| Crystal | Case | Functional | Remark | Result |
|---|---|---|---|---|
| amorphous indium-zinc oxide (5:1 In:Zn) | O atom (bonded to 3 In; 3.81 Å from the defect) at interstitial H (charge +1; as a hydroxyl; nearest metals In at 2.5 Å, In at 2.6 Å, In at 2.7 Å, In at 2.9 Å and In at 3.0 Å) | HSE06 on r2SCAN geometries | such values missed their lab check; a learned potential made the glass | ¹⁷O quadrupole coupling constant (C_Q) 4.30 MHz |
| amorphous InGaZnO4 with a low mass density of 5.53 g cm⁻³ | O atom (bonded to 1 In, 1 Ga and 1 Zn; 3.24 Å from the defect) at an O vacancy (charge +2; the missing O was bonded to 2 In and 1 Ga; nearest metals In at 2.5 Å, Ga at 3.0 Å, In at 3.0 Å, Zn at 3.1 Å and In at 3.3 Å) | LAK on r2SCAN geometries | such values missed their lab check; a learned potential made the glass | ¹⁷O quadrupole coupling constant (C_Q) 4.10 MHz |
| amorphous gallium-zinc oxide (1:2 Ga:Zn) | O atom (bonded to 2 Ga and 1 Zn; 3.39 Å from the defect) at interstitial H (charge -1; as H on metal; nearest metals Zn at 1.6 Å, Zn at 1.8 Å, Zn at 2.8 Å, Zn at 3.2 Å and Ga at 3.3 Å) | r2SCAN meta-GGA | such values missed their lab check; a learned potential made the glass; usually not the lowest form at this charge; includes a lasting rearrangement of the glass | ¹⁷O quadrupole coupling constant (C_Q) 4.49 MHz; electric-field-gradient (EFG) asymmetry η 0.33 |
| amorphous InGaZnO_x (In/Ga/Zn molar ratio 4/1/1) | O atom (bonded to 3 In and 1 Zn; 2.89 Å from the defect) at interstitial H (charge -1; as H on metal; nearest metals In at 1.8 Å, In at 2.5 Å, In at 2.9 Å, Zn at 3.3 Å and Zn at 3.5 Å) | LAK on r2SCAN geometries | such values missed their lab check; a learned potential made the glass; usually not the lowest form at this charge; includes a lasting rearrangement of the glass | ¹⁷O quadrupole coupling constant (C_Q) -2.46 MHz |
| amorphous In-Ga oxide (In:Ga = 1:1) | O atom (bonded to 3 Ga; 2.20 Å from the defect) at interstitial H (charge -1; as a hydroxyl; nearest metals In at 2.7 Å, In at 2.7 Å, Ga at 2.9 Å, In at 3.0 Å and In at 3.0 Å) | LAK on r2SCAN geometries | such values missed their lab check; a learned potential made the glass; metals trap two of the electrons, and in HSE06 such forms are almost never as stable as charge +1 | ¹⁷O quadrupole coupling constant (C_Q) 4.01 MHz |
| amorphous indium-zinc oxide (1:3 In:Zn) | O atom (bonded to 2 In and 2 Zn at 1.90 to 2.19 Å), sample 2, generated by quenching, no defect introduced | LAK on r2SCAN geometries | such values missed their lab check; a learned potential made the glass | ¹⁷O quadrupole coupling constant (C_Q) 2.45 MHz |
| amorphous InGaZnO_x (In/Ga/Zn molar ratio 2/1/2) | O atom (bonded to 2 In and 2 Zn; 2.80 Å from the defect) (the higher in coupling of 2 such) at an O vacancy (charge +2; the missing O was bonded to 1 Ga and 3 Zn; nearest metals Ga at 1.8 Å, Zn at 2.0 Å, Zn at 2.2 Å, Zn at 2.7 Å and In at 3.6 Å) | r2SCAN meta-GGA | such values missed their lab check; a learned potential made the glass | ¹⁷O quadrupole coupling constant (C_Q) 3.47 MHz; electric-field-gradient (EFG) asymmetry η 0.27 |
| amorphous InGaZnO_x (In/Ga/Zn molar ratio 2/1/1) | O atom (bonded to 1 In, 1 Ga and 2 Zn; to 1 In, 1 Ga and 1 Zn without the defect; 3.23 Å from the defect) at an O vacancy holding one H (charge -1; as H on metal; the missing O was bonded to 1 In, 1 Ga and 1 Zn; nearest metals Zn at 1.9 Å, In at 2.2 Å, Ga at 2.4 Å, Ga at 3.0 Å and Ga at 3.4 Å) | r2SCAN meta-GGA | such values missed their lab check; a learned potential made the glass; metals trap two of the electrons, and in HSE06 such forms are almost never as stable as charge +1; includes a lasting rearrangement of the glass | ¹⁷O quadrupole coupling constant (C_Q) 3.84 MHz; electric-field-gradient (EFG) asymmetry η 0.34 |
| amorphous In-Ga-Zn oxide (In:Ga:Zn = 1:1:4) | O atom (bonded to 4 Zn; 3.47 Å from the defect) at an O vacancy (charge 0; the missing O was bonded to 4 Zn; nearest metals Zn at 1.7 Å, Zn at 1.9 Å, Zn at 1.9 Å, Zn at 3.0 Å and In at 3.4 Å) | r2SCAN meta-GGA | such values missed their lab check; a learned potential made the glass; the sign means little, as η is near 1 | ¹⁷O quadrupole coupling constant (C_Q) -2.30 MHz; electric-field-gradient (EFG) asymmetry η 0.98 |
| amorphous InGaZnO_x (In/Ga/Zn molar ratio 1/1/2) | O atom (bonded to 2 In, 1 Ga and 1 Zn; 2.69 Å from the defect) at interstitial H (charge +1; as a hydroxyl; nearest metals In at 2.5 Å, In at 2.6 Å, Zn at 2.7 Å, In at 2.8 Å and Zn at 2.8 Å) | HSE06 on r2SCAN geometries | such values missed their lab check; a learned potential made the glass | ¹⁷O quadrupole coupling constant (C_Q) 2.87 MHz |
| amorphous InGaZnO_x (In/Ga/Zn molar ratio 3/2/1) | O atom (bonded to 2 In, 1 Ga and 1 Zn; to 1 In, 1 Ga and 1 Zn without the defect; 3.04 Å from the defect) at an O vacancy holding two H (charge 0; as two H on metals; the missing O was bonded to 2 In and 1 Zn; nearest metals In at 2.0 Å, Zn at 2.3 Å, In at 2.4 Å, Ga at 2.8 Å and Ga at 3.4 Å) | LAK on r2SCAN geometries | such values missed their lab check; a learned potential made the glass | ¹⁷O quadrupole coupling constant (C_Q) -2.95 MHz |
| amorphous indium-zinc oxide (1:2 In:Zn) | O atom (bonded to 4 Zn; 3.15 Å from the defect) at an O vacancy (charge +2; the missing O was bonded to 1 In and 3 Zn; nearest metals In at 2.3 Å, Zn at 2.4 Å, Zn at 2.5 Å, Zn at 2.7 Å and Zn at 3.3 Å) | LAK on r2SCAN geometries | such values missed their lab check; a learned potential made the glass | ¹⁷O quadrupole coupling constant (C_Q) -2.33 MHz |
| amorphous InGaZnO_x (In/Ga/Zn molar ratio 3/1/2) | O atom (bonded to 1 In, 1 Ga and 1 Zn; 3.79 Å from the defect) at an O vacancy holding one H (charge +1; as H on metal; the missing O was bonded to 1 In and 3 Zn; nearest metals Zn at 2.0 Å, In at 2.1 Å, Zn at 2.4 Å, Zn at 2.5 Å and Zn at 3.4 Å) | r2SCAN meta-GGA | such values missed their lab check; a learned potential made the glass | ¹⁷O quadrupole coupling constant (C_Q) 4.79 MHz; electric-field-gradient (EFG) asymmetry η 0.32 |
| amorphous indium-zinc oxide (1:1 In:Zn) | O atom (bonded to 2 In and 2 Zn; 2.84 Å from the defect) at interstitial H (charge -1; as H on metal; nearest metals Zn at 1.7 Å, In at 1.9 Å, Zn at 2.5 Å, Zn at 3.2 Å and In at 3.3 Å) | HSE06 on r2SCAN geometries | such values missed their lab check; a learned potential made the glass; usually not the lowest form at this charge | ¹⁷O quadrupole coupling constant (C_Q) 1.07 MHz |
| amorphous InGaZnO_x (In/Ga/Zn molar ratio 5/1/3) | O atom (bonded to 3 In and 1 Zn at 1.95 to 2.33 Å), sample 1, generated by quenching, no defect introduced | LAK on r2SCAN geometries | such values missed their lab check; a learned potential made the glass | ¹⁷O quadrupole coupling constant (C_Q) -2.48 MHz |
| amorphous indium-gallium oxide (2:1 In:Ga) | O atom (bonded to 4 In and 1 Ga at 1.93 to 2.56 Å), sample 2, generated by quenching, no defect introduced | HSE06 on r2SCAN geometries | such values missed their lab check; a learned potential made the glass; the sign means little, as η is near 1 | ¹⁷O quadrupole coupling constant (C_Q) 0.72 MHz |
| amorphous InGaZnO_x (In/Ga/Zn molar ratio 4/2/3) | O atom (bonded to 2 In, 1 Ga and 1 Zn; 2.61 Å from the defect) at an O vacancy holding one H (charge -1; as H on metal; the missing O was bonded to 1 In, 1 Ga and 1 Zn; nearest metals Ga at 1.4 Å, In at 1.8 Å, Zn at 2.2 Å, In at 3.2 Å and Zn at 3.3 Å) | HSE06 on r2SCAN geometries | such values missed their lab check; a learned potential made the glass; it may ionize in a larger cell; metals trap two of the electrons, and in HSE06 such forms are almost never as stable as charge +1 | ¹⁷O quadrupole coupling constant (C_Q) 2.39 MHz |
| amorphous In-Ga-Zn oxide (In:Ga:Zn = 5:1:6) | O atom (bonded to 1 In, 1 Ga and 2 Zn at 1.85 to 2.11 Å), defect-free, quenched sample 4 | r2SCAN with semicore states | such values missed their lab check; a learned potential made the glass | ¹⁷O quadrupole coupling constant (C_Q) 2.89 MHz |
| amorphous InGaZnO_x (In/Ga/Zn molar ratio 1/3/2) | O atom (bonded to 1 In, 2 Ga and 1 Zn at 1.92 to 2.17 Å), sample 4, generated by quenching, no defect introduced | r2SCAN meta-GGA | such values missed their lab check; a learned potential made the glass | ¹⁷O quadrupole coupling constant (C_Q) -3.92 MHz; electric-field-gradient (EFG) asymmetry η 0.39 |
| amorphous Ga2O3 | O atom (bonded to 3 Ga at 1.83 to 1.88 Å), defect-free, quenched sample 4 | HSE06 on r2SCAN geometries | such values missed their lab check; a learned potential made the glass | ¹⁷O quadrupole coupling constant (C_Q) 6.46 MHz |
| amorphous indium-gallium oxide (3:1 In:Ga) | O atom (bonded to 4 In; 2.88 Å from the defect) at an O vacancy holding two H (charge +2; as one H on metal and a hydroxyl; the missing O was bonded to 1 In and 2 Ga; nearest metals In at 1.8 Å, Ga at 1.8 Å, Ga at 2.7 Å, Ga at 2.9 Å and Ga at 3.5 Å) | HSE06 on r2SCAN geometries | such values missed their lab check; a learned potential made the glass | ¹⁷O quadrupole coupling constant (C_Q) 2.61 MHz |
| amorphous InGaZnO_x (In/Ga/Zn molar ratio 2/2/1) | O atom (bonded to 2 Ga and 2 Zn at 1.87 to 2.12 Å), sample 7, generated by quenching, no defect introduced | r2SCAN with semicore states | such values missed their lab check; a learned potential made the glass; the sign means little, as η is near 1 | ¹⁷O quadrupole coupling constant (C_Q) -3.21 MHz |
| amorphous In-Zn oxide (In:Zn = 2:1) | O atom (bonded to 2 In and 2 Zn; to 3 In and 2 Zn without the defect; 3.36 Å from the defect) at an O vacancy (charge +2; the missing O was bonded to 3 In; nearest metals In at 2.1 Å, In at 2.6 Å, In at 3.4 Å, In at 3.5 Å and In at 3.5 Å) | HSE06 on r2SCAN geometries | such values missed their lab check; a learned potential made the glass | ¹⁷O quadrupole coupling constant (C_Q) -2.79 MHz |
| amorphous InGaZnO_x (In/Ga/Zn molar ratio 2/3/1) | O atom (bonded to 2 Ga and 2 Zn; 2.65 Å from the defect) at an O vacancy holding two H (charge +2; as one H on metal and a hydroxyl; the missing O was bonded to 1 In and 2 Ga; nearest metals Ga at 2.0 Å, In at 2.0 Å, Ga at 2.5 Å, Zn at 3.5 Å and Ga at 3.5 Å) | HSE06 on r2SCAN geometries | such values missed their lab check; a learned potential made the glass | ¹⁷O quadrupole coupling constant (C_Q) -1.98 MHz |